{"formula": "a free-standing (010) film of 6 cation layers cut from antipolar orthorhombic (Pbca) Hf0.5Zr0.5O2", "case": "indexed on a 10.0 × 5.2 × 5.1 Å cell, Hf and Zr in alternate planes, at +3% biaxial strain, bare", "xc": "r²SCAN+rVV10", "remark": "not checked against measurements; it may have no barrier to the lower form; only metastable", "mean bond distance from O to its 4 nearest-neighbor cations at the surface where the vacuum level is higher [Å]": 2.21, "average Bader charge of O bonded to 4 cations at the surface with the higher vacuum level [e]": -1.37}